Computed values

crystal, symmetry, case, theory, density of states within about 0.4 eV of the Fermi level [states/eV per atom]
rhombohedral Ca3PtZn8, #166, "neutral Ca vacancy (20-fold site), calculated in a cell of 48 atoms", HISS, 0.348